First-principles data

Formula & System & Theory & Remark & Isotropic ¹¹⁵In HFCC [MHz] & ¹¹⁵In A-tensor principal value (smallest by absolute value) [MHz] & Middle eigenvalue of the In-115 hyperfine matrix (ordered by magnitude) [MHz] & Principal hyperfine parameter A$_{ii}$ of ¹¹⁵In (largest in magnitude) [MHz] \\
\hline
low-density non-crystalline InGaZnO$_{4}$ (mass density 5.24 g/cm³) & In atom (neighbours O at 2.08, 2.10, 2.12, 2.13 and 2.14 Å; nearest metal In at 3.23 Å; 4.66 Å from the defect) at an O vacancy (charge +1; the missing O was bonded to 2 In, 1 Ga and 1 Zn; nearest metals Ga at 1.8 Å, Zn at 2.3 Å, In at 2.4 Å, In at 3.1 Å and Ga at 3.7 Å) & HSE06 on r²SCAN geometries & not checked against measurements; a learned potential made the glass; this method's Ga and In couplings were 30 to 70% too small in two measured radicals; the isotropic part lacks core polarization; this form is never the stable one in HSE06 & 135 & 132 & 132 & 141 \\